First-principles data

monoclinic ZrO2, O-Ge pair (O_i–Ge_Zr), charge +1, spin 1/2, about C1 symmetry, nucleus: Zr with 8 O at 2.05 to 2.84 Å, 2.84 Å from the atom with the most spin by PBEsol on HSE06 geometries => quadrupole interaction constant eQV_zz/h for zirconium-91 -59.2 MHz, integrated spin magnetization in the atom's Voronoi volume -0.003 electrons
ordered Hf0.5Zr0.5O2 (space group Pc), W-Al pair (W_Hf–Al_Zr), polar orthorhombic phase, Hf and Zr in alternate (001) planes, charge -3, spin 1, about C1 symmetry, nucleus: Zr with 7 O at 2.04 to 2.29 Å, 3.44 Å from the atom with the most spin by HSE06 (remark: not checked against measurements) => quadrupole interaction constant eQV_zz/h for zirconium-91 18.4 MHz, ηQ 0.28